Task: estimate the rev-vdW-DF2 result for the reaction Rh(cod)(Cp)* → Rh(cyclo[CCHCHCHCH])(cod)* + H* on Rh(211) precovered with 7.9 O per nm² (1.78 nm² cell, cod: 1,5-cyclooctadiene) (remark: the surface itself rearranges; the layer rearranges into a higher form than its reference, and a lower one may exist).
Answer: r(C···H) of the scissile bond in the transition structure 1.61 Å, ν‡ (magnitude of the imaginary frequency, fixed slab) 755 cm^-1, q_Bader(ads) at the TS 0.24 e and zero-point energy correction to the forward activation energy -0.19 eV

Q: What does r²SCAN give for a substrate-free layer, 0.69 nm thick, parallel to the (100) plane of tetragonal NbAs (#109) (4 atomic layers, with 2.4 O atoms/nm² adsorbed in an ordered layer on the top face)?
A: The relaxed interlayer distance between layers 1 and 2 from the top is 1.674 Å, the relaxed interlayer distance between layers 2 and 3 from the top is 1.824 Å and the relaxed interlayer distance between layers 3 and 4 from the top is 1.630 Å.

Q: What does r2SCAN+rVV10 give for the etch step (*N)2(*NH)SiF + H2O(g) → (*N)(*NH)SiF(OH) + *NH (H2O breaking the Si-N back bond (to *N)) on β-Si3N4(0001) with 6.0 F and 6.0 NH per nm² (1.50 nm² cell) (remark: this method missed its lab check on barriers)?
A: The reaction barrier measured from the adsorbed initial state is 1.74 eV, the ΔE‡ measured from the separated reactants is 1.29 eV and the E_a,rev is 0.63 eV.

Q: What does r2SCAN+rVV10 give for the reaction 1/2 Br2(g) → Br(surface) on bare Ag(111) following bromine adsorption, 3.5 × 10¹⁴ cm⁻² Br added (0.86 nm² cell) (remark: this method missed its lab check)?
A: The mean ΔE_rxn from zero up to this coverage is -1.97 eV and the mean ΔE_rxn from 1.2 nm⁻² up to this coverage is -1.97 eV.

Task: estimate the PBE0-D3(BJ)//ωB97X-D3(BJ) result for the gas-phase dissociation YCl2(OtBu) → YCl2 + OtBu (remark: not checked against measurements).
Answer: bond dissociation energy D_0 4.98 eV

Task: estimate the r²SCAN result for sigma-5 (310)[001] symmetric tilt grain boundary in fcc Au with H impurity (most stable site, one solute atom per 0.54 nm²).
Answer: solute-to-nearest-Au distance for the H solute 1.80 Å, Bader charge on the H solute atom -0.02 e and Voronoi volume of the H solute 13.0 Å3

Q: What does HSE06-D3(BJ)//r2SCAN+rVV10 give for the etch step (*Si)2SiI2 → the surface without it + SiI2(g) (SiI2 leaving; once the site has reacted with 1 HI) on hydrogen-terminated silicon (111) with one Si-H bond per top-layer atom (1.15 nm² cell) (remark: r2SCAN+rVV10 missed its lab check on barriers; the saddle may be that of another motion)?
A: The energy barrier is 2.49 eV and the maximum energy increase from any state to any later state along the reaction path, counting desorption is 3.37 eV.

Task: estimate the r2SCAN+rVV10 result for a surface Ge atom (bonded to 3 Ge, and to F of the adsorbate; 0.1 Å below the adsorbate-free surface's top heavy atom) beside reacted F2 (split into HF (with H from the slab, with no bond to the surface) and F (on Ge)) on 2×1-reconstructed Ge(100) slab with both atoms of every dimer singly H-terminated (coverage 0.78 per nm²) (remark: other products may be lower).
Answer: d_min(Ge–Ge) 2.44 Å, longest Ge–Ge bond length 2.50 Å and substrate–adsorbate bond distance d(Ge–F) 1.81 Å

Task: estimate the r²SCAN result for held-flat layered hexagonal Al0.75Sc0.25N with 6.25% O substituting on the anion sublattice and 2.08% charge-compensating vacancies on the cation sublattice (clamped to the wurtzite phase's (0001) plane at +3% biaxial strain, one quasi-random Al35Sc12N45O3 cell) (remark: not checked against measurements).
Answer: energy relative to the wurtzite film 118.8 meV per formula unit

Task: estimate the PBEsol on r2SCAN geometries result for a primary N recoil in hexagonal GaN (#186) (wurtzite structure, bonded to 4 Ga, 192-atom cell at 0 K, kicked along [0.11 0.08 -0.19 -1], 10° from pointing at a bonded neighbour, on a line that passes 0.3 Å from the Ga atom 1.9 Å ahead, one trajectory after a recoil of 32.6 eV) (remark: not checked against measurements).
Answer: highest potential energy of any trajectory frame, referenced to the ideal crystal 25.47 eV

Task: estimate the harmonic transition-state theory on rev-vdW-DF2 result for the reaction SiH3I* → SiH3* + I* on Si-terminated Mo5Si3(110) (remark: this method missed its lab check on barriers; it probably has a faster way to split; only an estimate, as no saddle converged).
Answer: 200 °C forward rate constant, log10(k/s⁻¹) 8.8, 300 °C forward rate constant, log10(k/s⁻¹) 9.4, 400 °C forward rate constant, log10(k/s⁻¹) 9.8, common logarithm of the rate constant of the back reaction in s⁻¹ per site, at 300 °C and unit coverages -1.0 and log10 γ at 300 °C, γ = reaction probability per gas-surface collision 0.0

Q: What does r2SCAN+rVV10 on rescaled rev-vdW-DF2 geometries give for an atomic O overlayer on ScSi(010) with Sc termination (axes c < a < b, 10.3 O atoms/nm²) (remark: the same calculation in rev-vdW-DF2 missed its lab check on pure metals; metastable, as a structure with a displaced host atom lies lower)?
A: The layer adsorption energy per O atom, referenced to H2O(g) minus H2(g), exothermic negative is -1.78 eV.

Q: What does r²SCAN give for an In atom (bonded to 5 O; 3.75 Å from the defect) at interstitial H (charge -1; as H on metal; nearest metals In at 1.8 Å, In at 2.2 Å, Zn at 2.4 Å, Ga at 3.1 Å and Ga at 3.3 Å) in amorphous form of InGaZnO4 (remark: such values missed their lab check, which had only other elements; a learned potential made the glass; usually not the lowest form at this charge; includes a lasting rearrangement of the glass)?
A: The ¹¹⁵In quadrupole coupling C_Q (eQV_zz/h) is 240 MHz and the asymmetry parameter of the nuclear quadrupole interaction is 0.59.

Task: estimate the DD-RSH-CAM result for P incorporated on the Ge sublattice (P_Ge) in triclinic ordered GeSe0.25S0.75 (#2) (an ordered alloy, on the 2i site with 2 S + 1 Se neighbours at a mean 2.47 Å) (remark: this method missed its lab check).
Answer: (+1/−1) level relative to the valence band maximum 1.04 eV and (+1/−1) level's depth below the conduction band minimum 0.54 eV

Q: What does r2SCAN+rVV10 give for the etch step (*F)(*PF)GaF2 → the surface without it + GaF3(g) (GaF3 leaving; once the site has reacted with 3 F2) on bare GaP(110) surface (1.25 nm² cell) (remark: it's only for a move to another site; the saddle may be that of another motion)?
A: The zero-point vibrational energy correction to the activation barrier is -0.02 eV.

Task: estimate the HSE06 ΔSCF result for an added Cl atom (bonded to 2 Ga at 2.26 to 2.48 Å with an angle of 120°; 6.4 Å into the amorphous InGaZnO4 from the interface) at an O vacancy with added Cl (charge +1; 6.4 Å into the amorphous InGaZnO4 from the interface) in a stack of a-SiO2-coated a-InGaZnO4 (model structure 2) (remark: atoms' shifts narrowly missed their lab check; one small model of the interface; includes a wider rearrangement of the stack).
Answer: Cl 2p3/2 core-level binding energy referenced to the a-InGaZnO4 VBM (calibrated against one experimental line) 197.44 eV